Simulation summary

Task: estimate the DFT-r2SCAN result for BaInGaF6 in P3m1.
Answer: computed least direct gap slope with log volume 0.02 eV and hydrostatic bulk modulus 44.1 GPa

Q: What does DFT-r2SCAN give for Cu$_{2}$BiYO$_{2}$Se$_{2}$ in P4mm?
A: The computed least direct gap slope with log volume is -5.99 eV and the hydrostatic bulk modulus is 86.3 GPa.

Task: estimate the r²SCAN+rVV10 result for CuSe$_{6}$F$_{2}$ in P$\bar{1}$.
Answer: computed least direct gap slope with log volume 1.84 eV, log moment slope with log volume 0.12 and hydrostatic bulk modulus 17.8 GPa

Task: estimate the DFT-r2SCAN result for Ba3GaO4F in I4/mcm.
Answer: computed least direct gap slope with log volume -2.90 eV and hydrostatic bulk modulus 84.1 GPa